First-principles data

crystal, symmetry, theory, PBEsol high-frequency dielectric constant
orthorhombic CuCsO, "Cmcm, No. 63", "PBEsol, on the structure from HSE06", 3.85
LiAl(CN2)2, C2/c, "PBEsol, on the structure from r2SCAN+rVV10", 3.71